Computed values

[r2SCAN+rVV10] non-crystalline SiCN hydrogenated to 21 at.% H (cell formula Si₄₆N₃₂C₂₆H₂₈), reaction Si-C + H2 → Si-H + H-C of one molecule with one Si-C bond, transition structure for one typical scissile bond (originally 1.9 Å), attack at Si bearing 3 N and 1 C, leaving-group C attached to 1 H and 3 Si at 87°, 123° and 136° to the intact bond (remark: the glass is a bond-switching model; other bonds change too): Bader charge of the attacked Si = 2.99 e, Bader charge of the leaving C = -1.80 e, Bader charge of the molecule's attacking H = -0.56 e, Bader charge of the transferred H = 0.15 e
[r2SCAN+rVV10] glassy Hf₂Si₂O₅N₂, reaction Si-N + H2 → Si-H + H-N of one molecule with one Si-N bond, with the molecule beside the bond before reaction, for one typical 1.69 Å Si–N bond, attacked Si bonded to 2 O and 2 N, leaving N to 3 Si at 120° and 151° to the bond (remark: a learned potential made the glass): Bader charge of the attacked Si = 3.16 e, Bader charge of the leaving N = -2.32 e, Bader charge of the molecule's attacking H = -0.01 e, Bader charge of the transferred H = 0.00 e